Calculated properties

Compound, Symmetry, System, Method, Remark, Result
clean (110) facet of rutile-structured SnO2, -, "reaction Sn* + SiCl4(g) → [1 Si in Sn's place]* + SnCl4(g) at a top Sn atom (originally bonded to 5 O), 1.29 nm^2 surface supercell", r²SCAN+rVV10, not checked against measurements; sensitive to the slab's thickness, ΔE_rxn of the conversion -0.42 eV
cubic metallic silver, "Fm-3m, no. 225", "unsupported (111) film with a thickness of 0.47 nm, made, 2 ML, T = 300 K, I ∥ [10-1]", r2SCAN meta-GGA, not checked against measurements, width-normalized ballistic conductance at ΔEF = -0.2 eV 5.60 G₀/nm; width-normalized ballistic conductance at ΔEF = -0.1 eV 5.84 G₀/nm; width-normalized ballistic conductance at ΔEF = +0.1 eV 6.03 G₀/nm; width-normalized ballistic conductance at ΔEF = +0.2 eV 5.95 G₀/nm
polar orthorhombic Hf0.5Zr0.5O2 with Si substituting for 6.25% of the cations, -, "epitaxially strained to the (001) plane of the polar phase at +1% biaxial strain, in its own lowest-energy orientation, single Hf15Zr15Si2O64 SQS", DFT (PBEsol), not checked against measurements, minimum pseudocubic lattice parameter 4.993 Å; intermediate-length cell edge in the pseudocubic setting 5.068 Å; longest edge of the pseudocubic cell 5.336 Å
reduced-density amorphous InGaZnO4 (ρ = 5.24 g cm⁻³), -, "O atom (bonded to 2 Ga and 1 Zn at 1.80 to 2.14 Å), undefected host, quenched structure no. 6", r²SCAN with semicore states, such values missed their lab check; a learned potential made the glass, oxygen-17 quadrupolar coupling C_Q -3.89 MHz
gas-phase reaction SiH2(NMe2)2 + H2O → SiH2(NMe2)(OH) + HNMe2, -, -, PBE0-D3(BJ), -, size of the imaginary frequency along the reaction coordinate at the transition state 1056 1/cm; RTS(O-H) for bond breaking 1.256 Å; RTS(Si-N) for bond breaking 1.871 Å; d(N-H) of the forming bond in the transition state 1.234 Å; d(Si-O) of the forming bond in the transition state 2.106 Å
a single Co adatom on Ru(0001) with Al in a quarter of its top layer, -, -, r²SCAN+rVV10, not checked against measurements; the slab's magnetism may be an artefact; the added element's arrangement is assumed, adatom migration barrier for hopping in the most favorable direction 0.483 eV
monoclinic (P21/c) ZrO2 with Ga on 3.12% of the cation sites and Nb on 3.12% of the cation sites, -, "stress-free, one quasi-random Zr30GaNbO64 cell", DFT-LDA, not checked against measurements, one third of the trace of the optical dielectric tensor 5.34
"W (110), bare", -, "reaction MoO2Cl2 → MoO2Cl* + Cl* at a full inhibitor layer of butanethiol (bound by BuSH → C4H9* + S* + ½ H2; 2.7 per nm²), less one molecule per cell,, simulation cell cross-section 1.48 nm²", optB88-vdW//r²SCAN+rVV10, not checked against measurements, reaction energy from the separated reactants to the adsorbed products -4.36 eV
the gas-phase oxidative addition IrCp(CO) + HI → IrHCpI(CO), -, -, r²SCAN-D4//ωB97X-D3(BJ), the same calculation in ωB97M-V missed its lab check on transition metals' reaction enthalpies; strong spin-orbit coupling is left out, enthalpy of reaction at 298 K -276.9 kJ/mol
"Pca2₁ ZrO2 with 3.12% Sr on cation sites, compensated by vacancies on 1.56% of O sites", -, "relaxed lattice parameters and positions (zero stress), one Zr31SrO63 SQS, no configurational averaging", r²SCAN+rVV10, -, "volume per cation site 34.15 Å^3; average anion off-centring along the polar direction, relative to the fluorite sites 0.282 Å"
bare Co(0001), -, "reaction Ru(tmm)(CO)3 → Ru(tmm)(CO)2* + CO* (Ru(tmm)(CO)3 = tricarbonyl(trimethylenemethane)ruthenium) at a full inhibitor layer of ethanol (bound by EtOH → C2H5O* + ½ H2; 5.4 per nm²), less one molecule per cell,, 1.47 nm² cell", r²SCAN+rVV10, not checked against measurements; the reference layer relaxed to a lower form, reaction energy from the separated reactants to the adsorbed products -0.42 eV
a-SiO2 with a surface OH coverage of 4.1 per nm², -, "reaction O-H* + AsH3 → O-AsH2* + H2, 1.45 nm² surface unit cell, gas-phase pressure of 10 Pa", transition-state theory on rev-vdW-DF2//r²SCAN+rVV10, this method missed its lab check on sticking probabilities; one patch of a glass that a learned potential made; the slab has a lower form; with estimated vibrations, "Arrhenius Ea of the reaction from the adsorbed state at 250 °C 2.47 eV; log10 of the surface reaction rate constant relative to the adsorbed state, k in s⁻¹, T = 250 °C -11.8; log kb (base 10, backward reaction, s⁻¹) at 250 °C -4.7; log10 of the reaction probability per impingement at T = 250 °C -23.7"
polar o-phase of HfO2 (Pca2_1) with Sn substituting 3.12% of the cations and 3.12% of the O sites left vacant without charge compensation, -, "zero stress, single Hf31SnO62 SQS cell, homogeneous polarization switching with polar and spacer layers interchanged", DFT (PBEsol), not checked against measurements; another path to the same state is lower, activation barrier for ferroelectric switching 87.6 meV per formula unit
aqueous [Ge(C2O4)2(H2O)2], -, "octahedral, singlet, ligand bound by 4 carboxyl O; ligand, in any protonation state: oxalate", B3LYP-D4/C-PCM with no outer waters, -, bond distance from germanium to the nearest carboxyl oxygen of the ligand 1.865 Å; greatest interatomic distance between germanium and a carboxyl oxygen bonded to it 1.886 Å; distance between germanium and the coordinated water oxygen 1.984 Å
V_N at a (10-10) 180° domain wall in wurtzite AlN, -, "IDB* zigzag wall, q = +3, 185 Å² of wall per defect, wall kept planar as it moves", PBEsol on r²SCAN+rVV10 geometries, not checked against measurements, pristine-wall migration barrier for the same area of wall 5.594 eV
isolated neutral Cu–Cd atom pair, -, "lowest state found, head-on (180° c.m. scattering), c.m. energies", scalar-relativistic r²SCAN, not checked against measurements, r_min(E = 1 eV) 1.942 Å; r_min(E = 3 eV) 1.805 Å; r_min(E = 10 eV) 1.590 Å; r_min(E = 30 eV) 1.361 Å; r_min(E = 100 eV) 1.098 Å; r_min(E = 300 eV) 0.852 Å
"Cu(111) (bare) versus SiOCH, represented by methylated amorphous SiO2 with 2.8 Si–CH3 and 1.4 OH per nm²", -, "initial uptake of bis(ethylcyclopentadienyl)ruthenium after the inhibitor 3-hexyne (100 Pa; a layer with a one-molecule gap in each cell wherever it stays), precursor pressure at the surface 10 Pa", transition-state theory on r²SCAN+rVV10 (no better than guessing on published processes), "this method missed its lab check on sticking probabilities; first steps on ideal surfaces, not a film's selectivity; one patch of a glass that a learned potential made; the slab may have a lower form; this approach missed its lab check on selectivity; uptake on Cu(111) is rough; uptake on SiOCH may be too high", log10 of the ratio of the uptake rate on Cu(111) to that on SiOCH at 250 °C 9.3; log10 of the ratio of the uptake rate on Cu(111) to that on SiOCH at 350 °C 7.1
isolated neutral C–Mn atom pair, -, "lowest-energy state found, with respect to the isolated atoms", scalar-relativistic r²SCAN, not checked against measurements, pair potential V(r) at r = 0.8 Å 52.83 eV; pair potential V(r) at r = 0.9 Å 27.94 eV; pair potential V(r) at r = 1 Å 13.97 eV; pair potential V(r) at r = 1.1 Å 5.942 eV; pair potential V(r) at r = 1.2 Å 1.237 eV; pair potential V(r) at r = 1.3 Å -1.462 eV
"H-covered Si(001)-2×1, with one Ga atom in the nearest like top site that isn't bonded to the site", -, "reaction H* + H* → H2(g) (recombinative desorption) at neighbouring atoms of two dimers in one row (Si-H and Si-H), no H on Ga, 2.36 nm² cell", RPBE//r²SCAN+rVV10, not checked against measurements, "reaction energy with products at infinite separation 2.07 eV; ΔE_rxn (adsorbed products, before desorption) 2.09 eV; energy cost of desorbing the gaseous product from the surface -0.02 eV"
zincblende indium monophosphide, -, "Au replacing In (Au_In), total magnetic moment 2 μB for q = 0 and 1 μB for q = -1", DD-r²SCAN + one-dimensional multiphonon theory with HSE06 coupling, "the spin is unsure; from an extrapolated curve; other routes probably dominate; such values missed their lab check badly, and real capture can be far faster", "σp (direct multiphonon, 300 K, q = -1) 4.2e-17 cm²"
cubic indium sesquioxide, -, "vacancy-F pair (Va_In–F_O), defect charge -2, at the In position coordinated by 6 oxygen atoms at 2.18 Å", r2SCAN meta-GGA, "such values missed their lab check, which had only other elements", average change in indium 3d binding energy from its perfect-crystal value for 2 atoms 2.6 Å from the defect center (initial-state approximation) -0.56 eV; initial-state ΔBE(In 3d) vs. defect-free crystal (single atom at r = 2.9 Å from defect center) -0.25 eV; initial-state ΔBE(In 3d) vs. defect-free crystal (single atom at r = 3.3 Å from defect center) -0.97 eV; initial-state ΔBE(In 3d) vs. defect-free crystal (single atom at r = 3.7 Å from defect center) -0.97 eV; initial-state ΔBE(In 3d) vs. defect-free crystal (single atom at r = 4.2 Å from defect center) -1.03 eV; initial-state ΔBE(In 3d) vs. defect-free crystal (single atom at r = 4.3 Å from defect center) -1.03 eV
diffusion of the B interstitial or interstitialcy along the Σ19 (331)[1-10] symmetric tilt grain boundary in diamond-cubic Si, -, q = 0, DD-PBE0, not checked against measurements; its electronic state is unsure, "energy barrier to migration along [1-10] 1.08 eV; lowest-direction migration energy relative to bulk 0.69 eV; migration barrier in the easiest direction minus the bulk's, plus the segregation energy -0.24 eV"
an adlayer of CHC on Al/Sc-terminated Al3Sc(111), -, 1.16 nm² cell, RPBE//rev-vdW-DF2, "not checked against measurements; the surface itself rearranges; may be far too high, as forms that rebuild the surface were set aside", "ΔEf per adsorbate at 10.3 nm^-2 vs. CH4(g) and H2(g), mean 4.29 eV"
gas-phase reaction Ga(iBu)3 → GaH(iBu)2 + Me2C=CH2, -, -, ωB97M(2)//PBE0-D3(BJ), the same calculation in ωB97M-V missed its lab check, Δ‡H at 298 K (one step) 128.4 kJ/mol